Formula; Space group; Case; Theory; Result
Al₃AsSb₂; P3m1, No. 156; tellurium dopant on an arsenic site (Te_As) (site 1 of 2), 25% Te substitution; DFT (PBEsol); "lattice constant a 4.284 Å; lattice constant c 20.99 Å; mean distance from the doped site to its 4 nearest neighbours 2.697 Å; change in volume per atom 2.499 %"
LaY(112̄0) slab; P6̄m2, No. 187; t_film = 5.3 Å; SevenNet-0 (machine-learned potential); surface energy 0.5 J/m²